First-principles data

[r²SCAN+rVV10] trifluoroacetylacetone (enol) adsorbed on bare W(110), undissociated, 0.88 molecules/nm²: shortest bond from adsorbate F to surface W = 2.58 Å, shortest bond from adsorbate C to surface W = 2.18 Å, shortest bond from adsorbate O to surface W = 2.00 Å, largest change in C-O bond length on adsorption = 0.161 Å, largest change in C-C bond length on adsorption = 0.120 Å, largest change in C-F bond length on adsorption = 0.043 Å